## SrLa3Al7Si (No. 160)
r2SCAN meta-GGA results
density ρ: 4.50 g/cm^3
cohesive energy: 4.08 eV per atom
DOS at the Fermi level: 0.64 per eV per atom

## AgCuCl2 (No. 156)
r2SCAN+rVV10 results
density ρ: 4.97 g/cm^3
formation energy with respect to competing phases: 67 meV per atom
cohesive energy: 3.07 eV per atom

## VMnNi6 (Fm-3m)
r2SCAN+rVV10 results
density ρ: 8.68 g/cm^3
formation energy with respect to competing phases: 47 meV per atom
cohesive energy: 4.90 eV per atom
DOS at the Fermi level: 0.61 per eV per atom

## double perovskite strontium iron tungstate
DFT (PBE) results
density ρ: 6.68 g/cm^3
formation energy with respect to competing phases: 40 meV per atom
cohesive energy: 5.90 eV per atom
DOS at the Fermi level: 0.24 per eV per atom

## Sr3SiO4I2 (C2/c)
DFT (PBE) results
density ρ: 4.31 g/cm^3
formation energy with respect to competing phases: -8 meV per atom
cohesive energy: 5.09 eV per atom

## ZnBe5O6 (No. 31)
r2SCAN meta-GGA results
density ρ: 3.79 g/cm^3
cohesive energy: 5.84 eV per atom

## MgAu6Sb (Fm-3m)
r2SCAN+rVV10 results
density ρ: 15.19 g/cm^3
cohesive energy: 3.52 eV per atom
DOS at the Fermi level: 0.277 per eV per atom

## ScRhAl (No. 189)
r2SCAN meta-GGA results
density ρ: 5.71 g/cm^3
formation energy with respect to competing phases: 70 meV per atom
cohesive energy: 5.29 eV per atom
DOS at the Fermi level: 0.60 per eV per atom

## strontium iodide (No. 227)
r2SCAN+rVV10 results
density ρ: 4.01 g/cm^3
formation energy with respect to competing phases: 26 meV per atom
cohesive energy: 3.54 eV per atom
measured: SrI2 (Pbca): density = 4.42 g/cm³, cohesive energy = 225.5 kcal/mol

## BaGe2 (Pnma)
r2SCAN meta-GGA results
density ρ: 5.11 g/cm^3
formation energy with respect to competing phases: -60 meV per atom
cohesive energy: 3.90 eV per atom
measured: density = 5.14 g/cm³ (orthorhombic BaSi2 type)

## Cr3NiSb4 (No. 42)
r2SCAN meta-GGA results
density ρ: 7.29 g/cm^3
formation energy with respect to competing phases: 42 meV per atom
cohesive energy: 3.29 eV per atom
DOS at the Fermi level: 0.28 per eV per atom

## 10H-zinc sulfide
r2SCAN meta-GGA results
density ρ: 4.13 g/cm^3
formation energy with respect to competing phases: -599 meV per atom
cohesive energy: 3.19 eV per atom
measured: ZnS (phase not stated): density = 4100 kg/m³ (Ag-activated scintillator), cohesive energy = 3.18 eV per atom (bulk 3D crystal)

## CdVF4 (P21/c)
r2SCAN meta-GGA results
density ρ: 5.31 g/cm^3
formation energy with respect to competing phases: 67 meV per atom
cohesive energy: 4.29 eV per atom

## strontium hexafluorotitanate (No. 166)
r2SCAN meta-GGA results
density ρ: 4.01 g/cm^3
formation energy with respect to competing phases: -72 meV per atom
cohesive energy: 5.40 eV per atom

## CoInCm2O6 (No. 14)
r2SCAN meta-GGA results
density ρ: 10.46 g/cm^3
formation energy with respect to competing phases: 26 meV per atom
cohesive energy: 5.70 eV per atom

## Sc3Hf3FeGa2 (No. 189)
DFT (PBE) results
density ρ: 8.01 g/cm^3
cohesive energy: 5.00 eV per atom
DOS at the Fermi level: 1.14 per eV per atom